First-principles data

r2SCAN with HSE06 band edges gives an Al_Zn center in WZnN2 in P63/mmc, no. 194 (Δμ from equilibrium with the host's decomposition products) (remark: further charges may be stable) a formation energy with the Fermi level at midgap of 0.89 eV.
r2SCAN meta-GGA predicts that the (31-1) surface plane of La2N2Se in C2/c, no. 15 (outermost layer N, subsurface La, from the bulk band edges) has an ionization potential of 2.91 eV.
HSE06 hybrid DFT gives an In_Cd center in Cd4TeSe2S in I-42m, no. 121 a (0/+) CTL above the VBM of 1.54 eV and a (0/+) CTL below the CBM of 0.02 eV.
r2SCAN meta-GGA predicts that a small electron polaron in Ga5P3Se3 in Pmm2, no. 25 (remark: no self-trapped carrier was found) has an E_ST of 0.00 eV.
r2SCAN meta-GGA predicts that the (111) surface of Ho2O3 in Ia-3 (ending in 3 O over 3 O and 3 O, from the bulk band edges) (remark: 4f levels left out) has an EA of 1.75 eV.
HSE06 hybrid DFT predicts that the (100) surface of YOF in Pnma (ending in O over Y, from the bulk band edges) has an EA of -0.61 eV.
r2SCAN+rVV10 with HSE06 band edges gives a Vac_F center in NbSnF7 in P21/m, no. 11 (on the 2e position, fractional coordinates 0.38, 0.25, 0.42) (remark: By its imaginary polar vibration the perfect crystal would distort at 0 K, and these numbers are for the undistorted form) a (0/+) CTL above the VBM of 3.34 eV, a (0/+) CTL below the CBM of 1.08 eV, a (-/0) CTL above the VBM of 4.12 eV and a (-/0) CTL below the CBM of 0.31 eV.
r2SCAN with HSE06 band edges gives Co on Zn's site in AgZnPS4 in Pna21 (in the growth that favours it most) (remark: further charges may be stable) a formation energy E_f of the defect with charge +1 for a Fermi level at the top of the valence band of -0.21 eV, a formation energy E_f of the defect with charge 0 for a Fermi level at the top of the valence band of 0.08 eV and a formation energy E_f of the defect with charge -1 for a Fermi level at the top of the valence band of 2.19 eV.
r2SCAN with HSE06 band edges predicts that interstitial Cu in Y2(CO3)3 in I213 (remark: further charges may be stable) has an unpaired-spin count for q = +3 of 0.00, an unpaired-spin count for q = +2 of 1, an unpaired-spin count for q = +1 of 0.00 and an unpaired-spin count for q = -1 of 0.00.
r2SCAN+rVV10 gives CuNiSr2 in R3m, no. 160 a calculated E_g (monolayer) of 0.00 eV.
HSE06 hybrid DFT predicts that C on Al's site next to Y on Al's site in alpha-Al2O3 in R-3c (remark: C_Al–Y_Al(-4) has rearranged away from the named sites; the host may rearrange around C_Al–Y_Al(-4); C_Al–Y_Al(-5) can rearrange into a lower defect; C_Al–Y_Al(-5) has rearranged away from the named sites; the host may rearrange around C_Al–Y_Al(-5); C_Al–Y_Al(-5) may not be converged) has a (5-/4-) CTL above the VBM of 6.76 eV and a (5-/4-) CTL below the CBM of 1.34 eV.
DD-RSH-CAM predicts that a Sc_W center in WSc6O12 in R-3, no. 148 has a (0/+) CTL above the VBM of 1.96 eV and a (0/+) CTL below the CBM of 3.69 eV.